When Cu in an interstitial position in C-type yttrium oxide is calculated with r²SCAN with HSE06 band edges (remark: a lower state may be missing; less sure for a partly filled d or f shell; the carriers may be the host's own; a charge may not be stable; the host's gap may be too narrow), the charge-state transition level (+3/+2) referenced to the VBM is 0.65 eV and the charge-state transition level (+3/+2) under the CBM is 5.00 eV.
When a Si substitutional on N in gallium nitride (GaN) (spin magnetic moments of 1 and 0 μB in charge states 0 and -1, respectively) is calculated with r2SCAN meta-GGA (remark: this method missed its lab check), the charge-state transition level (0/-1) referenced to the VBM is 1.29 eV and the charge-state transition level (0/-1) under the CBM is 1.08 eV. Measurements on GaN (P63mc) find a defect level above the valence band of 0.19 eV (for Si, acceptor, N site).
We ran dielectric-dependent range-separated hybrid r²SCAN on W on an inner site of N in free-standing monolayer WSi2N4 (remark: such values missed their lab check) and found that its charge-state transition level (-1/-2) referenced to the VBM is 3.27 eV, its charge-state transition level (-1/-2) under the CBM is -0.01 eV and its ε(-1/-2) vs. vacuum is -2.52 eV.
We ran DD-r²SCAN on a Ta substitutional on Hf in monoclinic hafnium oxide in P2<sub>1</sub>/c, No. 14 (spin magnetic moments of 1 and 2 μB in charge states 0 and -1, respectively) and found that its charge-state transition level (0/-1) referenced to the VBM is 5.59 eV and its charge-state transition level (0/-1) under the CBM is 0.99 eV.
When a substitutional Co dopant in germanium (Ge) (spin magnetic moments of 1 and 2 μB in charge states 0 and -1, respectively) is calculated with HSE06 hybrid DFT (remark: may be a broken-symmetry spin state; depends on the cell's size), the charge-state transition level (0/-1) referenced to the VBM is 0.15 eV and the charge-state transition level (0/-1) under the CBM is 0.64 eV. In experiments on Ge (Fd-3m), the defect level above the valence band is 0.25 eV (for Co, deep acceptor) and the defect level below the conduction band is 0.31 eV (for Co, acceptor).
When nickel ad-atom on a free-standing GaSe sheet one layer thick is calculated with rev-vdW-DF2 (remark: the same atoms are lower as another defect; such values missed their lab check), the charge-state transition level (-1/-2) referenced to the VBM is 2.52 eV, the charge-state transition level (-1/-2) under the CBM is -0.65 eV and the ε(-1/-2) vs. vacuum is -3.50 eV.
We ran r²SCAN with HSE06 band edges on interstitial Pd in B-Ta2O5 in C2/c (remark: a lower state may be missing; less sure for a partly filled d or f shell; a charge may not be stable; the host's gap is unsure) and found that its charge-state transition level (+2/+1) referenced to the VBM is 2.67 eV, its charge-state transition level (+2/+1) under the CBM is 2.08 eV, its charge-state transition level (+1/0) referenced to the VBM is 2.84 eV and its charge-state transition level (+1/0) under the CBM is 1.90 eV.
We ran PBEsol on r²SCAN geometries on lanthanum interstitial in hydrogenated silicon nitride glass (SiN:H), 20 at.% hydrogen (lowest-energy site per supercell, averaged over supercells) (remark: not checked against measurements; the glass is a bond-switching model; charge or spin leaves the guest in some cells; the guest binds to a flaw of the glass in some cells; this method may prefer other sites) and found that its charge-state transition level (+1/0) referenced to the VBM is 2.90 eV.
We ran DD-RSH-CAM on a H substitutional on O in HZO (HfZrO<sub>4</sub>) in Cmmm, No. 65 (at the 4g position coordinated by 1 Hf and 2 Zr atoms, mean bond length 2.10 Å) (remark: the carriers may be the host's own; this method missed its lab check) and found that its charge-state transition level (+1/0) referenced to the VBM is 5.63 eV and its charge-state transition level (+1/0) under the CBM is 0.83 eV.
We ran r²SCAN+rVV10 on free-standing single layer of 1T-HfS<sub>2</sub> with one adsorbed sulfur atom (remark: the carrier is lower when delocalised; one charge is never the lowest in HSE06 (negative U); such values missed their lab check) and found that its charge-state transition level (0/-1) referenced to the VBM is 2.26 eV, its charge-state transition level (0/-1) under the CBM is -0.64 eV, its ε(0/-1) vs. vacuum is -4.45 eV, its charge-state transition level (-1/-2) referenced to the VBM is 1.26 eV, its charge-state transition level (-1/-2) under the CBM is 0.37 eV and its ε(-1/-2) vs. vacuum is -5.45 eV.
When C on Se's site in monoclinic As2Se3 in P21/c (on the 4e site with 2 As neighbours at a mean 2.41 Å) is calculated with DD-RSH-CAM (remark: a lower state may be missing), the charge-state transition level (0/-2) referenced to the VBM is 1.75 eV and the charge-state transition level (0/-2) under the CBM is 0.44 eV.
When Ti on Dy's site in Dy2O3 in Ia-3 (on the 8a site with 6 O neighbours at a mean 2.28 Å) is calculated with G0W0@r²SCAN + r²SCAN relaxation energies (remark: less sure for a partly filled d or f shell; the host's gap may be too narrow; not converged with the cell's size; not checked against measurements), the charge-state transition level (+1/0) referenced to the VBM is 3.89 eV.
When Li on Ti's site in anatase TiO2 in I41/amd is calculated with r²SCAN with HSE06 band edges (remark: the host's gap is unsure; the carriers probably lie mostly on the host's atoms), the charge-state transition level (+2/+1) referenced to the VBM is 0.75 eV, the charge-state transition level (+2/+1) under the CBM is 2.88 eV, the charge-state transition level (+1/0) referenced to the VBM is 1.16 eV and the charge-state transition level (+1/0) under the CBM is 2.48 eV.
When a K substitutional on W in 2H-tungsten disulfide is calculated with G0W0@r²SCAN + r²SCAN+rVV10 relaxation energies (remark: not converged with the cell's size; a charge may not be stable; a lower state may be missing; a doubtful quasiparticle; not checked against measurements), the charge-state transition level (-2/-3) referenced to the VBM is 1.68 eV.
When a Zr substitutional on Nb in rhombohedral lithium niobate in R3c, No. 161 is calculated with HSE06 hybrid DFT (remark: less sure for a partly filled d or f shell; the host's gap is unsure), the charge-state transition level (+3/-1) referenced to the VBM is 1.25 eV and the charge-state transition level (+3/-1) under the CBM is 3.98 eV.
When interstitial Si in γ-InSe in R3m is calculated with DD-RSH-CAM (remark: a lower state may be missing; this method missed its lab check), the charge-state transition level (+2/0) referenced to the VBM is 0.88 eV and the charge-state transition level (+2/0) under the CBM is 0.56 eV.